Within PBEsol ΔSCF on r2SCAN+rVV10 geometries, a surface Ti atom (bonded to 5 N, and to N of the adsorbate; 0.1 Å below the adsorbate-free surface's top heavy atom) beside intact adsorbed Zr(NMe2)4 on pristine TiN(100) (coverage 0.86 per nm²) (remark: its lab check passed, but had no case like this; its calibration, in a metal, may not carry over) is found to have a Ti 2p3/2 BE (vs. EF, one-point calibration to experiment) of 454.66 eV.
A surface Ti atom (bonded to 7 Si, and to F and 2 C of the adsorbate; 0.2 Å above the adsorbate-free surface's top heavy atom) beside reacted hexafluorobutadiene (split into C4F3 (on Si and Ti) and 3 × F (on Ti)) on bare (001) surface of C54-TiSi2 (coverage 0.64 per nm²) was studied in r2SCAN ΔSCF on r2SCAN+rVV10 geometries (remark: its lab check passed, but had no case like this; the thin slab distorts; the surface is metastable, as it has a lower form; its calibration, in a metal, may not carry over; other products may be lower), where its Ti 2p3/2 BE (vs. EF, one-point calibration to experiment) equals 454.53 eV.